First-principles data

rhombohedral lutetium nitride (Lu$_2$N) (R$\bar{3}$m) / rVV10 / formation energy: -1.12 eV/atom
tetragonal Ag$_2$CdSiSe$_4$ (I$\bar{4}$2m), -1% [001] uniaxial strain / r2SCAN / ΔE vs. the undeformed cell: 0.240 meV/atom / applied uniaxial stress (σ > 0 for tension): -0.302 GPa
tetragonal calcium aluminum nitride (Ca$_3$AlN$_3$) (P4/mmm) / HSE06 / calculated electronic band gap: 0.00 eV
orthorhombic Al$_3$BP$_3$Sb (Pmm2) / PET-OMat-S (machine-learned potential) / θ$_D$ from the mean sound velocity: 444.8 K
B2 RhAl (Pm-3m), -3% biaxial strain in the (110) plane, other dimensions held / r2SCAN-L / N(E) within ~0.2 eV of E$_F$: 0.270 states/eV per atom / average electron speed at the Fermi level: 5.653 10⁵ m/s / ΔE vs. the undeformed cell: 40.45 meV/atom / avg. in-plane stress (+ = tension): -17.15 GPa
HfGe2 (Cmcm), +1.5% biaxial strain in the (001) plane, other dimensions held / r2SCAN (remark: without LO-TO splitting) / highest Γ-point phonon frequency: 227 cm-1
rock-salt YN (Fm-3m), -3% uniaxial strain along [001] / PET-OMAD-S (machine-learned potential) / ΔE vs. the undeformed cell: 14.03 meV/atom / applied uniaxial stress (σ > 0 for tension): -11.04 GPa
monoclinic vanadium titanium oxide (V$_4$TiO$_8$) (C2/m) / PBEsol+DMFT (remark: not the ground state) / maximum long-time d-shell magnetic moment in the paramagnetic phase: 1.924 μ_B / highest instantaneous on-site magnetic moment of the d electrons: 2.152 μ_B
orthorhombic SiGe (Iba2) / vdW-DF3-opt1 / calculated electronic band gap: 0.00 eV [measured: Si0.5Ge0.5 (alloy, amorphous): optical gap 1.43 eV (film, hydrogenated a-Si,Ge:H, about 50 at.% Ge, magnetron sputtered, Tauc plot)]
tetragonal La$_2$ScAg intermetallic (P4mm) / HSE06 / c$_{13}$: 31.30 GPa / c$_{33}$: 39.66 GPa / c$_{44}$: 24.37 GPa / ν$_H$: 0.294 / v$_L$ (polycrystal): 3.149 km/s / transverse wave speed c$_T$ in a polycrystalline solid: 1.701 km/s
monoclinic MgNbVO$_2$F$_8$ (Cm) / HSE06+D3(BJ) / calculated electronic band gap: 4.79 eV
tetragonal TiNbMoCu$_5$ intermetallic (P4/mmm) / PBEsol / frequency of the lowest Γ-point optical mode (negative values denote imaginary frequencies): 132.8 cm-1 / phonon-induced electrical resistivity parallel to the basal plane at 300 K: 22.87 μΩ-cm / phonon contribution to the c-axis resistivity at 300 K: 127.7 μΩ-cm / electron-phonon coupling parameter: 0.382 / electronic MFP λ$_e$ (T = 300 K): 4.297 nm
CrAs2 (Pnnm) / r2SCAN (remark: not the ground state; doubtful: it relaxed to a cell whose proportions differ from the given one's by over 8%) / incompressibility: 86 GPa
tetragonal Zr$_3$ScAu$_4$ intermetallic (I4mm) / r2SCAN+SOC / N(E) within ~0.2 eV of E$_F$: 0.594 states/eV per atom
tetragonal Mg$_5$InGa intermetallic (P4/mmm) / HSE06 (remark: doubtful: it includes the strain energy of another functional's geometry) / formation energy: -0.06 eV/atom
tetragonal TiAu$_4$ intermetallic (I4/m), +2.4% biaxial strain in (110), no Poisson relaxation / r2SCAN (remark: without LO-TO splitting) / highest Γ-point phonon frequency: 179 cm-1
cubic strontium calcium gold arsenide (SrCaAuAs) (F$\bar{4}$3m), keeping the SrCaAuSb lattice / GW (G0W0 from HSE06) / calculated electronic band gap: 0.71 eV
monoclinic Ca$_2$CrSbO$_6$ (C2/m) / PBEsol / incompressibility: 171 GPa
trigonal yttrium orthoaluminate (P3m1), (0001)-plane biaxial strain: -1% / HSE06 / calculated electronic band gap: 4.48 eV
cubic MgY$_2$Ag intermetallic (Fm$\bar{3}$m) / PET-OMAD-S (machine-learned potential) / mean atomic volume: 24.5 Å3/atom
orthorhombic MgSiPAs (I2$_1$2$_1$2$_1$) / r2SCAN / mean atomic volume: 22.1 Å3/atom
ZrRuTe (F-43m), +0.8% uniaxial strain along [111] / PET-OMat-S (machine-learned potential) / mean atomic volume: 21.1 Å3/atom
La2O3 (R-3c) / DD-RSH-CAM / calculated electronic band gap: 6.33 eV [measured: La2O3 (hexagonal, P-3m1): band gap 5.8 eV]
K2AuBi (Cmcm) / LDA / formation energy: -0.42 eV/atom
tetragonal La$_3$AuIn$_2$ intermetallic (P4/mmm) / r2SCAN+D3(BJ)-ATM / mean atomic volume: 29.1 Å3/atom
trigonal HfSnSe$_2$Te$_2$ (P$\bar{3}$m1) / rVV10 / N(E) within ~0.2 eV of E$_F$: 0.188 states/eV per atom / isotropic shear modulus μ (Hill approximation): 16.48 GPa / Young's modulus E in the Hill approximation: 42.16 GPa / c$_{11}$: 79.10 GPa / c$_{12}$: 23.52 GPa / c$_{13}$: 16.55 GPa
monoclinic Ge$_2$Te$_5$ (C2/m) / PBEsol / formation energy: 0.00 eV/atom
rhombohedral In$_5$N$_4$P (R3m) / r2SCAN-L / N(E) within ~0.2 eV of E$_F$: 0.069 states/eV per atom
RbK2ReO4 (I-4), +1.6% (001) biaxial strain, out-of-plane dimension fixed / r2SCAN / ΔE vs. the undeformed cell: 3.241 meV/atom / avg. in-plane stress (+ = tension): 1.587 GPa
rhombohedral Na$_2$CaGeCl$_6$ (R3) / HSE06+BSE / E$_b$^exc of the direct-exciton ground state: 0.881 eV / lowest optically allowed excitonic transition energy: 4.220 eV / real part of the complex refractive index at 589 nm with excitonic effects: 2.009
orthorhombic hafnium zirconium nickel boride (HfZrNi$_4$B$_4$) (Cmmm), +3.6% [001]/[010] shear strain / PBEsol / N(E) within ~0.2 eV of E$_F$: 0.535 states/eV per atom / ΔE vs. the undeformed cell: 7.085 meV/atom / shear stress τ: 6.352 GPa
trigonal strontium lanthanum silver arsenide (SrLaAg$_2$As$_2$) (P$\bar{3}$m1) / PET-MAD-S 1.6 (machine-learned potential) / incompressibility: 58 GPa